DFT results

| Crystal | Symmetry | Functional | Result |
|---|---|---|---|
| KRhSe2 | R3m | HSE06 hybrid DFT | theoretical band gap 1.77 eV |
| Cd2MgZn3O6 | P1 | MACE-MPA-0 (machine-learned potential) | energy of formation -1.61 eV per atom |